Calculated properties

According to r2SCAN+rVV10 with HSE06 band edges, Cc Cu2GeS3(010) on R-3m NaLuS2(10-14) has a hole barrier from Cu₂GeS₃ into NaLuS₂ of 1.63 eV and an electron barrier from NaLuS₂ into Cu₂GeS₃ of -0.386 eV.

According to r2SCAN+rVV10 with HSE06 band edges, the P6₃/mmc BN(0001)/Fd3̄m Si(111) interface, lattice match 2 has a hole barrier from BN into Si of -1.91 eV and an electron barrier from Si into BN of 2.49 eV.

According to r2SCAN+rVV10 with HSE06 band edges, Fm-3m Ar(110) on F-43m GaN(110) has a hole barrier from Ar into GaN of -4.71 eV and an electron barrier from GaN into Ar of 2.70 eV.

At the r2SCAN+rVV10 with HSE06 band edges level, the Fm3̄m NaF(100)/I4/mmm CaO₂(001) interface, lattice match 2 shows a hole barrier from NaF into CaO₂ of -2.35 eV and an electron barrier from CaO₂ into NaF of 1.38 eV.

According to r2SCAN+rVV10 with HSE06 band edges, Fm-3m SrCl2(111) on P63/mmc WSe2(0001) has a hole barrier from SrCl₂ into WSe₂ of -2.86 eV and an electron barrier from WSe₂ into SrCl₂ of 2.37 eV.

At the r2SCAN+rVV10 with HSE06 band edges level, the Fm3̄m RbI(100)/Pnma BaI₂(100) interface shows a hole barrier from RbI into BaI₂ of -0.0620 eV and an electron barrier from BaI₂ into RbI of 0.647 eV.

According to r2SCAN+rVV10 with HSE06 band edges, the P3₁21 AlPO₄(0001)/P4₂/mnm SnO₂(101) interface has a hole barrier from AlPO₄ into SnO₂ of -0.825 eV and an electron barrier from SnO₂ into AlPO₄ of 4.16 eV.

According to r2SCAN+rVV10 with HSE06 band edges, the Fm3̄m SrF₂(111)/R3̄c AlF₃(011̄2) interface has a hole barrier from SrF₂ into AlF₃ of 1.34 eV and an electron barrier from AlF₃ into SrF₂ of -0.334 eV.

At the r2SCAN+rVV10 with HSE06 band edges level, the P4₂/mnm MgF₂(100)/P3₁21 BeF₂(101̄0) interface shows a hole barrier from MgF₂ into BeF₂ of 0.186 eV and an electron barrier from BeF₂ into MgF₂ of -1.25 eV.

According to r2SCAN+rVV10 with HSE06 band edges, the P6₃mc CdBr₂(0001) [4H polytype]/Immm Sr₂PdO₃(001) interface has a hole barrier from CdBr₂ into Sr₂PdO₃ of -2.90 eV and an electron barrier from Sr₂PdO₃ into CdBr₂ of -1.04 eV.

At the r2SCAN+rVV10 with HSE06 band edges level, the Pnnm RuP₂(101)/P4/nmm BaZrN₂(001) interface shows a hole barrier from RuP₂ into BaZrN₂ of -0.243 eV and an electron barrier from BaZrN₂ into RuP₂ of -1.18 eV.

According to r2SCAN+rVV10 with HSE06 band edges, Fm-3m NaF(100) on I41/a CaWO4(001) has a hole barrier from NaF into CaWO₄ of -1.63 eV and an electron barrier from CaWO₄ into NaF of 1.63 eV.

At the r2SCAN+rVV10 with HSE06 band edges level, the Fm3̄m SrF₂(111)/P6₃mc CdS(0001)B interface, lattice match 3 shows a hole barrier from SrF₂ into CdS of -3.99 eV and an electron barrier from CdS into SrF₂ of 2.89 eV.

At the r2SCAN+rVV10 with HSE06 band edges level, the Fm3̄m SrO(100)/I4/mmm SrO₂(001) interface shows a hole barrier from SrO into SrO₂ of 0.460 eV and an electron barrier from SrO₂ into SrO of 0.530 eV.

At the r2SCAN+rVV10 with HSE06 band edges level, I4/mmm K2HgO2(101) on I4/mmm Rb2HgO2(110) shows a hole barrier from K₂HgO₂ into Rb₂HgO₂ of -0.128 eV and an electron barrier from Rb₂HgO₂ into K₂HgO₂ of -0.234 eV.

At the r2SCAN+rVV10 with HSE06 band edges level, the F4̄3m ZnS(100)/I4̄2m Cu₂CdSnS₄(001) interface, lattice match 2 shows a hole barrier from ZnS into Cu₂CdSnS₄ of -0.167 eV and an electron barrier from Cu₂CdSnS₄ into ZnS of 2.17 eV.